First-principles data

## Bi4SiSe8 (space group F-43m)
DFT-PBEsol results
electron effective mass: 0.21 mₑ